PaSc (No. 187), (0001) face | r2SCAN+rVV10 | surface energy σ: 1.57 J m-2
Li3BiO4 (No. 13) | a photodiode's simulation (drift-diffusion, with HSE06's gap and AMSET on r2SCAN's bands) | bandwidth (BW) as a photodiode: 3.07 GHz | η × f_3dB: 3.07 GHz | saturation photocurrent per unit area: 269.7 A/cm² | QE (λ = 248 nm): 100 %
Y5Sb3 (No. 193) | r2SCAN | hyperbolic bandwidth: 0.00 eV | chroma: 4 | lightness index L*: 67 | redness (a*): 4 | b*: 0.0 | minimum principal-axis plasma energy ħω_p,min: 2.10 eV
Nb2MnB2 (P4/mbm) | r2SCAN | chroma: 2 | lightness index L*: 77 | redness (a*): 1 | b*: 2 | minimum principal-axis plasma energy ħω_p,min: 2.64 eV | E_p,mid/E_p,max of the three principal plasma energies: 0.98